compound  system  functional  remark  total-energy difference E<sub>tot</sub> − E<sub>tot</sub>(polar) [meV per 10-atom cell]
a CuInP2S6-type monolayer of CuSbP2S6  in a form with no polar shift, on the polar form's lattice  LDA  not checked against measurements  179.56
CuInP<sub>2</sub>S<sub>6</sub>-type CuAlP<sub>2</sub>Se<sub>6</sub> monolayer  antipolar configuration, cell rows with alternating polarization, in-plane lattice fixed to the polar form  PBEsol  not checked against measurements  -78.5
CuInP<sub>2</sub>S<sub>6</sub>-type CuBiP<sub>2</sub>Se<sub>6</sub> monolayer  paraelectric reference structure, own optimized lattice constants  LDA  not checked against measurements  48.52